First-principles data

Mg2Zn3SSe4 (R3m), -1.6% biaxial strain parallel to (10-10) | DFT-r2SCAN | average volume per atom: 23 Å³/atom
Hf3TiC2N2 (P4/mmm) | DFT-PBEsol | average volume per atom: 11 Å³/atom